Calculated properties

At the DFT (r2SCAN) level, Ca5MgS6 [C2/m] shows a lattice constant a of 6.892 Å, a b-axis length of 11.94 Å, a cell length c of 6.888 Å, a calculated density of 2.592 g/cc, a mean NN distance of 2.758 Å and a lattice parameter β (conventional cell) of 109.5 °.
According to DFT (r2SCAN), a (10-10)-oriented surface of GaLa6Sb2 [P-62m] (22.1 Å thick film) has a vacuum work function of 2.90 eV.